According to r²SCAN on HSE06 geometries, Mo incorporated on the In sublattice in c-In2O3 (charge +1, spin 1, on the In site with 6 O at a mean 2.19 Å, about C2 symmetry, nucleus: In with 6 O at 2.12 to 2.30 Å, 3.39 Å from the atom with the most spin, mean of 2 alike) (remark: the isotropic part lacks core polarization) has a ¹¹⁵In isotropic hyperfine constant of 95.6 MHz and a b(¹¹⁵In) (A∥ = a + 2b) of 1.23 MHz.